Simulation summary

With hybrid DFT (HSE06), we obtain for Mg5SSe4 [Immm] a calculated band gap of 2.7 eV.

With DFT-PBEsol, we obtain for Sn5Si2C [P3m1] a lowest zone-center optical phonon frequency (negative if imaginary) of 30.43 cm⁻¹.

Calculations on CdAu<sub>2</sub>Al [Cm] with DFT (LDA) yield a calculated band gap of 0.0 eV.

Calculations on K3NaMoWO8 [P3m1] with DFT-PBEsol (remark: without LO-TO splitting) yield a highest phonon wavenumber at q = 0 (without LO–TO splitting) of 942 cm⁻¹.

Calculations on SiSn [P6<sub>3</sub>mc] with PBE0@PBE yield a calculated band gap of 1.4 eV.

With DFT (r2SCAN), we obtain for Cu<sub>2</sub>HgSiSe<sub>4</sub> [I-42m] a formation enthalpy of -0.4 eV per atom.

With r2SCAN+SOC, we obtain for TlPF6 [R-3] an electron effective mass m* of 0.99 m₀.

With DFT-PBEsol, we obtain for La2PdCuZn4 [Amm2] a mean atomic volume of 19 Å^3/atom.